First-principles data

We ran HSE06 on K3AuS2 (R32) and found that its me* is 0.54 m_e.
When Ba2CdH6 (I4/mmm) is calculated with LDA (VWN), the me* is 0.45 m_e.
We ran GLLB-SC on defect chalcopyrite CdAl2Te4 (I-4) and found that its me* is 0.21 m_e.
When Ca2AuO2Cl (R-3m) ((0001) biaxial strain, ε∥ = +2%, ε⊥ = 0) is calculated with r2SCAN, the me* is 0.60 m_e.
We ran MGGAC on Ca4Hf3O10 (I4/mmm) (same cell size and shape as Sr4Hf3O10) and found that its me* is 0.56 m_e.
We ran r2SCAN on Al2SSe2 (Cc) (ε = +1% along [001], all other strain components zero) and found that its me* is 0.28 m_e.
When Sb4N6Se (Pnnm) is calculated with PBEsol (remark: doubtful: it relaxed to a cell whose proportions differ from the given one's by over 8%), the me* is 0.24 m_e.
When Sc2AlN3 (Cm) (same cell size and shape as In2AlN3) is calculated with PBEsol (remark: doubtful), the me* is 1.17 m_e.
We ran HSE06+D3(BJ) on C10Br8N2 (P2_1/c) (under an applied pressure of 3 GPa) and found that its me* is 1.62 m_e.
When Bi2SO5 (P1) (under an applied pressure of 7.5 GPa) is calculated with HSE06, the me* is 0.55 m_e.
We ran r2SCAN+rVV10 on CaNbVO6 (Cm) (remark: doubtful) and found that its me* is 2.52 m_e.
We ran HSE06 on scheelite LuNbO4 (I41/a) (remark: doubtful) and found that its me* is 2.14 m_e.
We ran PBEsol on Cd2Pb4Se3S3 (P1) (on the lattice of Cd2Hg4Se3S3) and found that its me* is 0.33 m_e.
When CsAgAu2Se2 (C2/m) is calculated with LDA (remark: doubtful), the me* is 0.41 m_e.
We ran r2SCAN on Rb2Se5 (C2/m) and found that its me* is 0.65 m_e.
When C6H14O5 (C2) (under an applied pressure of 1.5 GPa) is calculated with mBEEF, the me* is 2.74 m_e.